Compound; System; Method; Remark; Surface stress along the cell's 7.26 Å edge (positive if tensile) [N/m]; Surface stress perpendicular to the cell's 7.26 Å edge (positive if tensile) [N/m]; Magnitude of the shear surface stress along the cell's 7.26 Å edge [N/m]
a free-standing (111) film of 5 cation layers cut from monoclinic (P21/c) HfO2; with 4 HF taken up on each face per 49 Å² cell; r²SCAN+rVV10; not checked against measurements; -1.35; -0.36; 0.11